orthorhombic Ba₄AgAuO₆ in Cmcm | vdW-DF-cx | computed widest band gap in the vicinity of the Fermi level: 1.898 eV | computed HOMO-LUMO gap: 1.898 eV